First-principles data

We ran mBEEF on the (110) face of ordered LaSe0.8S0.2 (space group I4/mmm) (6.0 Å film) (remark: doubtful: it includes the strain energy of another functional's geometry) and found that its surface energy σ is 0.41 J m-2.
When V3MnRe2Co3Pt3 (space group P-1) is calculated with r2SCAN meta-GGA (remark: doubtful), the ν_H is 0.253, the longitudinal sound velocity v_l (polycrystalline) is 5.184 km/s, the isotropic aggregate V_S is 2.980 km/s and the elastic Debye temperature θ_D is 415.1 K.
We ran HISS on the (001) face of MgFe4Sn6 (space group I-42m) (9.5 Å film) and found that its density of electronic states g(E) within roughly 0.2 eV on either side of the Fermi level is 0.244 states/eV per atom and its maximum local spin moment is 3.002 μ_B.
We ran GGA-PBEsol on the (10-11) surface of YScO3 (space group R-3) (4.5 Å film) and found that its surface energy σ is 1.42 J m-2.
We ran N12-SX on Sc2ZrN3 (space group P-3m1) and found that its density of electronic states g(E) within roughly 0.4 eV on either side of the Fermi level is 0.139 states/eV per atom.
We ran r2SCAN meta-GGA on Sc2TiRu3Si3 (space group Amm2) and found that its density of electronic states g(E) within roughly 0.2 eV on either side of the Fermi level is 0.331 states/eV per atom.
When AlSF (space group P3m1) is calculated with HSE06+D3 (remark: doubtful), the electron effective mass is 0.45 m_0.
We ran GGA-PBEsol on ordered CsZn1.5Cd2.5PAs2 (space group Fmm2) and found that its volume is 24.7 Å3/atom.
We ran PET-OMat-S (machine-learned potential) on ZnCdHg3STe4 (space group Cm) and found that its highest zone-center phonon frequency of the computed cell is 271.1 cm^-1.
We ran rVV10 on MgYCuP2 (space group P3m1) (remark: doubtful: it includes the strain energy of another functional's geometry) and found that its formation energy per atom is -0.91 eV atom⁻¹.
We ran GGA-PBEsol on MnFeB3 (space group Cmcm) and found that its volume is 7.5 Å3/atom.
Measurements on AuIn2 (Fm-3m) find a = 6.515 Å (fluorite type). We ran r2SCAN meta-GGA on AuIn2 (space group Fm-3m) and found that its a-axis lattice constant is 6.579 Å.